{"compound": "RbAgGaF5", "space_group": "Pmmm", "method": "DFT (LDA)", "remark": "doubtful", "harmonic mean of the directional hole effective masses [m0]": 6.498}
{"compound": "Ga2Se5", "space_group": "I4/m", "method": "AM05", "remark": "doubtful", "harmonic mean of the directional hole effective masses [m0]": 0.631}